HSE06 hybrid DFT gives HfTiPd (space group Pnma) a calculated band gap E_g of 0.00 eV.
r2SCAN meta-GGA gives CaMg₃Mo₄O₁₆ (space group C2) a calculated band gap E_g of 3.01 eV.
HSE03 predicts that Cs₂ThI₆ (111) (space group Fm3̄m) (d_slab = 13.7 Å) has a calculated band gap E_g of 3.93 eV.
HSE06 hybrid DFT gives the (11-20) surface of Nb4W2Mo3 (space group P-3m1) (4.5 Å film) a calculated band gap E_g of 0.00 eV.
GGA-PBEsol gives a (100) film of YAl3O6 (about 10 Å thick (on the ordered crystal's own axes)) a calculated band gap E_g of 2.63 eV.
PBEsol+DMFT gives Sr₂Ag₂NiO₂Se₂ (100) (space group I4/mmm) (d_slab = 5.9 Å) a calculated band gap E_g of 0.00 eV.
HSE12 gives Co₄NiIn₅ (110) (space group P4/mmm) (d_slab = 8.7 Å) a calculated band gap E_g of 0.00 eV.
optB88-vdW predicts that Zr₃TiN₄ (100) (space group I4/mmm) (d_slab = 6.7 Å) has a calculated band gap E_g of 0.00 eV.
revTPSS gives pyrite-type IrO₂ a calculated band gap E_g of 0.00 eV. Experimentally, IrO2 (rutile, P42/mnm) has a band gap of 0 eV (metallic, no gap).
HSE06 hybrid DFT gives NiSbO₂ (110) (space group C222₁) (d_slab = 8.8 Å) (remark: doubtful) a calculated band gap E_g of 0.60 eV.
M06-SX predicts that TiOsRuSi (space group F4̄3m) has a calculated band gap E_g of 1.05 eV.
GGA-PBEsol predicts that Rb₂HfCl₆ (0001) (space group R3̄) (d_slab = 11.6 Å) has a calculated band gap E_g of 4.20 eV.